{"compound": "intermetallic MoPt2", "space_group": "Immm, no. 71", "system": "+0.8% biaxial strain in the (100) plane", "method": "DFT (r2SCAN)", "longest Mo–X distance (X = first-shell neighbor) [Å]": 2.820, "(100) out-of-plane strain [%]": -0.569}
{"compound": "intermetallic ZrTiTa2Mo6", "space_group": "Amm2, no. 38", "system": "-1.5% biaxial strain in the (001) plane", "method": "DFT (r2SCAN)", "longest Mo–X distance (X = first-shell neighbor) [Å]": 3.277, "(001) out-of-plane strain [%]": 1.502}